Calculated properties

Formula & Space group & Functional & Result \\
\hline
trigonal Ga$_2$Al$_4$As$_3$Bi$_3$ & P3m1 & TASK & calculated energy band gap 0.00 eV \\
monoclinic Rh$_{10}$WCr & Cm & r2SCAN meta-GGA & DOS within ~0.4 eV of E$_F$ 1.055 states/eV per atom \\